zinc(II) selenide (F-43m), undissociated 60° dislocation, Burgers vector 1/2⟨110⟩, line along ⟨110⟩, glide plane (111), core structure: glide set, with a 5/7 ring and a single period, dipole array with cores 20 Å apart | dielectric-dependent r2SCAN hybrid on r2SCAN geometries (remark: the same calculation in HSE06 missed its lab check) | highest filled level above the bulk valence band (over both cores, with a bulk gap of 2.83 eV) 1.22 eV | lowest empty level above the bulk valence band (over both cores, with a bulk gap of 2.83 eV) 2.12 eV
Ge (Fd-3m), 90° Shockley partial, Burgers vector 1/6⟨112⟩, line along ⟨110⟩, glide plane (111), core structure: glide set, with the single-period reconstruction, dipole array with cores 20 Å apart | dielectric-dependent r2SCAN hybrid on r2SCAN geometries (remark: the same calculation in HSE06 missed its lab check) | highest filled level above the bulk valence band (with a bulk gap of 0.59 eV) 0.03 eV | lowest empty level above the bulk valence band (with a bulk gap of 0.59 eV) 0.46 eV
zinc(II) sulfide (F-43m), 90° partial dislocation of Shockley type, Burgers vector 1/6⟨112⟩, line along ⟨110⟩, glide plane (111), core structure: glide set, unreconstructed, dipole array with cores 18 Å apart | dielectric-dependent r2SCAN hybrid on r2SCAN geometries (remark: the same calculation in HSE06 missed its lab check) | highest filled level above the bulk valence band (over both cores, with a bulk gap of 3.95 eV) 1.76 eV | lowest empty level above the bulk valence band (over both cores, with a bulk gap of 3.95 eV) 3.25 eV
aluminium nitride (P63mc), perfect a-type screw dislocation in the basal plane, Burgers vector 1/3⟨11-20⟩, line along ⟨11-20⟩, core structure: shuffle set, in the middle of a six-membered ring, dipole array with cores 15 Å apart | r2SCAN (remark: the same calculation in HSE06 missed its lab check) | highest filled level above the bulk valence band (with a bulk gap of 4.91 eV) 0.28 eV | lowest empty level above the bulk valence band (with a bulk gap of 4.91 eV) 4.60 eV